DFT results

r²SCAN+rVV10 run on TaPt2S3Se3 (Cm) finished: enthalpy of formation = -0.62 eV atom⁻¹
LDA run on LiAgSc2Se4 (I-4) (remark: doubtful: it includes the strain energy of another functional's geometry) finished: enthalpy of formation = -1.14 eV atom⁻¹
RPA@PBEsol run on Mn2CrB6 (P6/mmm, no. 191) (remark: doubtful: it includes the strain energy of another functional's geometry) finished: enthalpy of formation = -0.25 eV atom⁻¹
r²SCAN run on ScMnPd2 (P4/mmm, no. 123) finished: enthalpy of formation = -0.73 eV atom⁻¹
GGA-PBEsol run on Nb4Ni3Rh5 (Pm, no. 6) finished: enthalpy of formation = -0.26 eV atom⁻¹
HSE run on TiZnCd2In3 (C2/m, no. 12) finished: enthalpy of formation = -0.05 eV atom⁻¹
HSE run on BaSrPt2Pb6 (Amm2) finished: enthalpy of formation = -0.51 eV atom⁻¹
HSE run on LaYO3 (Imma, no. 74) (remark: doubtful: it includes the strain energy of another functional's geometry) finished: enthalpy of formation = -3.64 eV atom⁻¹
TPSS run on Ag3CuSe2 (R-3m) (remark: doubtful: it includes the strain energy of another functional's geometry) finished: enthalpy of formation = 0.15 eV atom⁻¹
r²SCAN run on LiMgSc8Au2Zn4 (P2/m, no. 10) finished: enthalpy of formation = -0.44 eV atom⁻¹
LDA run on TlAs2 (P6/mmm, no. 191) finished: enthalpy of formation = 0.26 eV atom⁻¹
HSE run on Zr2VCo2Cu (P1, no. 1) (remark: doubtful: it includes the strain energy of another functional's geometry) finished: enthalpy of formation = 0.06 eV atom⁻¹
LDA run on C14H14N4Se4 (P-1, no. 2) (remark: doubtful: it includes the strain energy of another functional's geometry) finished: enthalpy of formation = 0.06 eV atom⁻¹
MACE-MPA-0 (machine-learned potential) run on Ni7Pd2 (P-62m, no. 189) finished: enthalpy of formation = 0.11 eV atom⁻¹
LDA run on Sn2SiSe3S (Cm, no. 8), 33% unlike-species pairs, Cm ordering (remark: doubtful: it includes the strain energy of another functional's geometry) finished: enthalpy of formation = -0.40 eV atom⁻¹
LDA run on RuRh2In3 (I4/mmm, no. 139), 67% unlike-species pairs, I4/mmm ordering (remark: doubtful: it includes the strain energy of another functional's geometry) finished: enthalpy of formation = -0.25 eV atom⁻¹
r²SCAN run on ZrCu4Zn (F-43m, no. 216) finished: enthalpy of formation = -0.18 eV atom⁻¹
HSE run on MgScAlHfO6 (R3) finished: enthalpy of formation = -3.37 eV atom⁻¹
SCAN+rVV10 run on HgPb3S2SeTe (I4mm, no. 107) (remark: doubtful: it includes the strain energy of another functional's geometry) finished: enthalpy of formation = -0.40 eV atom⁻¹
LDA run on Co2AlSi2 (P-3m1, no. 164) finished: enthalpy of formation = -0.67 eV atom⁻¹
PET-OMAD-S (machine-learned potential) run on Cd7STe6 (R3m, no. 160) finished: enthalpy of formation = -0.39 eV atom⁻¹
MS-B86bl run on NiCuAl4 (P3m1, no. 156) finished: enthalpy of formation = -0.19 eV atom⁻¹
HSE run on Cs3MnO4 (I-42m, no. 121) (remark: doubtful: two programs disagree under PBEsol) finished: enthalpy of formation = -1.52 eV atom⁻¹
GGA-PBEsol run on YZr2Co3 (P4/mmm, no. 123) finished: enthalpy of formation = -0.27 eV atom⁻¹